Calculated properties

Formula & Symmetry & System & Functional & Result \\
\hline
rhombohedral BaTiO3 & R3m & Rh on Ti's site & HSE06 & distance from the Rh atom to its nearest neighbour, O (charge +2) 1.89 Å; displacement of the Rh atom from the lattice site (charge +2) 0.19 Å; distance from the Rh atom to its nearest neighbour, O (charge +1) 1.86 Å; displacement of the Rh atom from the lattice site (charge +1) 0.17 Å; distance from the Rh atom to its nearest neighbour, O (charge 0) 1.93 Å; displacement of the Rh atom from the lattice site (charge 0) 0.16 Å \\
YAG garnet & - & Rh_Y defect & DD-RSH-CAM & distance from the Rh atom to its nearest neighbour, O (charge -1) 2.32 Å; displacement of the Rh atom from the lattice site (charge -1) 0.09 Å; distance from the Rh atom to its nearest neighbour, O (charge -2) 2.05 Å; displacement of the Rh atom from the lattice site (charge -2) 1.04 Å; distance from the Rh atom to its nearest neighbour, O (charge -3) 2.21 Å; displacement of the Rh atom from the lattice site (charge -3) 0.93 Å \\
ordered Hf0.5Zr0.5O2 & P21, #4 & Rh_Hf defect, ordered alloy & r²SCAN & distance from the Rh atom to its nearest neighbour, O (charge +3) 1.88 Å; displacement of the Rh atom from the lattice site (charge +3) 0.10 Å; distance from the Rh atom to its nearest neighbour, O (charge +2) 1.86 Å; displacement of the Rh atom from the lattice site (charge +2) 0.33 Å; distance from the Rh atom to its nearest neighbour, O (charge -1) 2.02 Å; displacement of the Rh atom from the lattice site (charge -1) 0.35 Å \\